DFT results

Within HSE, monoclinic SrSi$_7$N$_{10}$(100) (space group Pc) (half a layer of Sr termination above N, from the bulk band edges) is found to have an electron affinity of 0.89 eV.
monoclinic AgPtTeO$_6$(001) (space group C2/c) (half a layer of Ag termination above 3 O, from the bulk band edges) was studied in HSE, where its electron affinity equals 5.76 eV.
The (102) surface of Sr4AlNbO8 (space group P21/c) (ending in O over Nb, from the bulk band edges) was studied in HSE, where its electron affinity equals 1.60 eV.
orthorhombic AgPdRhO$_4$(011) (space group Imma) (half a layer of Pd termination above Ag, from the bulk band edges) was studied in HSE, where its electron affinity equals 3.94 eV.
triclinic Au$_2$Sb$_3$Xe$_2$F$_{19}$(01$\bar{1}$) (space group P$\bar{1}$) (half a layer of F termination above F, half a layer of F and Sb, from the bulk band edges) was studied in HSE, where its electron affinity equals 7.70 eV.
orthorhombic NaMgF$_3$(100) (space group Pnma) (2 F termination above Na, from the bulk band edges) was studied in r²SCAN, where its electron affinity equals 1.34 eV.
monoclinic Cd$_2$ZnTe$_3$(101) (space group Cc) (Te termination above Cd$_2$ZnTe, from the bulk band edges) was studied in HSE, where its electron affinity equals 3.92 eV.
monoclinic Mg$_2$VN$_3$(20$\bar{1}$) (space group C2/c) (Mg$_2$VN$_3$ termination above Mg$_2$VN$_3$, from the bulk band edges) was studied in r²SCAN, where its electron affinity equals 3.77 eV.